compound & system & method & remark & result \\
\hline
interstitial Si near the interface of HfO2/SiO2 on Si(001) & 2.2 Å into the amorphous SiO2 from interface 2, the first interface of SiO2 with HfO2, bonded to 4 O at charge +2, bonded to 2 O at charge 0 & DFT-HSE06 & one site in one model; includes a wider rearrangement of the stack; the defect moves or rebonds away from this site; not converged with the cell's size; its depth differs with its charge; this method missed its lab check & transition level above valence band of Si (+2/0) 0.85 eV; transition level below conduction band of Si (+2/0) 0.28 eV; transition level above valence band of amorphous SiO2 (+2/0) 4.51 eV; transition level below conduction band of amorphous SiO2 (+2/0) 2.96 eV; transition level above valence band of amorphous HfO2 (+2/0) 4.04 eV; transition level below conduction band of amorphous HfO2 (+2/0) 1.51 eV \\
an N vacancy with added H near the interface of Si3N4 on Si(001) & 2.1 Å into the amorphous Si3N4 from interface 1 & TASK & one site in one model; one charge is only metastable; includes a wider rearrangement of the stack; its rebonding leaves an atom further out short of a bond; the defect moves or rebonds away from this site; its depth differs with its charge; the same calculation in HSE06 missed its lab check & transition level above valence band of Si (0/-2) 1.94 eV; transition level above valence band of Si (-1/-2) 1.71 eV \\